{"compound": "cubic gallium(III) antimonide", "system": "P on the Ga site (P_Ga), neutral charge state", "method": "PBEsol", "remark": "rough, as its electronic state depends on the k-points; the host's gap nearly or wholly closes in this functional; the force constants are rough", "force constant k of the P–Sb stretch (4 nearest Sb atoms) [eV/Å²]": 3.4}